DFT results

r²SCAN on r²SCAN+rVV10 geometries gives a surface Si atom (bonded to 4 O; 2.8 Å below the surface's top heavy atom; one of 7 alike) of SiO₂(0001) (α-quartz, 9.7 geminal silanols/nm²) a ground-state q_Bader(Si) of 3.24 e and a Bader atomic charge q(Si) in the core-hole final state, hole charge counted of 3.53 e. r²SCAN with semicore states gives a Zn atom (bonded to 5 O at 2.02 to 2.31 Å) in amorphous indium gallium zinc oxide with an atomic ratio of In:Ga:Zn = 1:3:6 (melt-quench model no. 1, without defects) (remark: such values missed their lab check; a learned potential made the glass) a nuclear quadrupole coupling constant C_Q of ⁶⁷Zn of -16.9 MHz. r²SCAN+rVV10 predicts that an IrAl(001)/BaTiO₃(001)/IrAl(001) capacitor (P4mm film, Ir-terminated electrodes) under short-circuit boundary conditions (tFE = 17 cation layers, TiO₂-terminated, IrAl (CsCl type) strained to the FE lattice, sharp interfaces, single domain) (remark: not checked against measurements; the electrode is strained by up to 6.2%) has a mid-film ε⊥ (vs. bulk clamped to the film's in-plane lattice) of -0.7 %. r²SCAN+rVV10 on rev-vdW-DF2 geometries predicts that an ordered monolayer of the carboxylic acid C12H24O2 (R-COOH → RCOO* + ½ H2, R = undecyl) on (110) face of bare molybdenum (surface density 3.58 molecules per nm², 1 in each cell) (remark: not checked against measurements) has a work function of the unfunctionalized surface of 4.76 eV. r²SCAN gives a dangling bond of As3≡Ga• type near the GaAs(110)/HfO₂ interface (1.0 Å into the GaAs from interface 2, the lower (110) face of GaAs against HfO2, total charge +1, reaction: Ga-H + H on an anion → bare Ga + H2) (remark: one path at one site in one model; not checked against measurements) a back-reaction barrier, Eb,rev of 0.50 eV. rev-vdW-DF2 predicts that Cl substituting for one Si atom 2.1 Å beneath the Ru/Si-terminated (110) surface of CsCl-type RuSi has a signed vertical distance of Cl above the clean slab's top atoms of -1.73 Å, an off-site displacement of Cl of 0.53 Å, a Cl–Ru nearest-neighbour distance of 2.24 Å, a partial charge on Cl from Bader analysis of -0.41 e and a maximum atomic displacement d_max in the host of 0.66 Å. r²SCAN predicts that PtAl2 in Fm-3m (fluorite-type structure, in shear on (001) along [100], other stresses relaxed) (remark: past the first instability in r2SCAN) has a stiffness of the softest long-wavelength acoustic mode at a shear strain of 9.6% of 4.8 GPa. PBEsol ΔSCF on r²SCAN+rVV10 geometries gives a Ga atom (bonded to 3 C, and to O of the surface) of intact adsorbed GaEt3 on bare m-HfO₂(1̄11) surface (surface coverage 0.76 nm⁻²) (remark: its lab check passed, but had no case like this; its calibration, in a metal, may not carry over) a binding energy Eb of the gallium 2p3/2 level with respect to the vacuum level of the surface without adsorbates (calibrated to one measured line) of 1120.99 eV.